{"compound": "monoclinic hafnium oxide", "system": "S replacing O (S_{O}), O sublattice position coordinated by 3 Hf atoms, mean separation 2.08 Å, total spin magnetization 0 μB (charge state +2), 1 μB (charge state +1)", "method": "r2SCAN + one-dimensional multiphonon theory with HSE06 coupling", "remark": "it has rearranged away from the named sites; one charge is never the lowest (negative U); from an extrapolated curve; other routes probably dominate; such values missed their lab check badly, and real capture can be far faster", "direct multiphonon electron capture cross-section at room temperature, charge state +2 [cm²]": 1.8e-15}
{"compound": "amorphous HfO2/amorphous SiO2 stack sandwiched between TiN(001) electrodes with 1.7 additional oxygen atoms/nm²", "system": "Ti atom (bonded to 1 F at 1.98 Å and 5 N at 2.03 to 2.22 Å; bonded to the added F; in the electrode's outer plane against the amorphous HfO2) at interstitial F (1.8 Å into the amorphous HfO2 from the electrode's outer plane) in a stack", "method": "LAK ΔSCF on r2SCAN geometries", "remark": "atoms' shifts narrowly missed their lab check; one small model of the interface; includes a wider rearrangement of the stack", "Ti 2p3/2 binding energy relative to the Fermi level, calibrated to one measured line [eV]": 455.24, "ΔBE of Ti 2p (reference: mean line inside the electrode, defect absent) [eV]": 0.24}